Calculated properties

## Ni2Cr2O7 in P-31m
r²SCAN+rVV10 results
magnetization M: 0.00 μB/atom

## trigonal Gd3MnCl in P3m1, No. 156
GGA-PBE results
magnetization M: 2.97 μB/atom

## cubic GaNb4Te4Se4 in F-43m, No. 216
GGA-PBE results
magnetization M: 0.07 μB/atom

## CoPt2Se4 in Fd-3m
r²SCAN results
magnetization M: 0.00 μB/atom

## monoclinic FeVSb2O8 in P2, No. 3
r²SCAN+U results
remark: the magnetic order is undecided
magnetization M: 0.25 μB/atom

## hexagonal K3Nb3O6(BO3)2 in P-62m, No. 189
r²SCAN results
magnetization M: 0.00 μB/atom

## tetragonal Cs2CaH2Cl2 in I4/mmm, No. 139
HSE06 results
magnetization M: 0.00 μB/atom

## orthorhombic CaAuAl in Pnma, No. 62
r²SCAN results
magnetization M: 0.00 μB/atom

## orthorhombic RaCuScSe2S in Cmcm, No. 63
HSE06 results
magnetization M: 0.00 μB/atom

## cubic Mg7Bi in Fm-3m, No. 225
r²SCAN+rVV10 results
magnetization M: 0.00 μB/atom

## triclinic Th2(CN2)N2 in P-1, No. 2
r²SCAN+rVV10 results
magnetization M: 0.00 μB/atom

## tetragonal Nb2MoAu2 in I4/mmm, No. 139
r²SCAN results
magnetization M: 0.00 μB/atom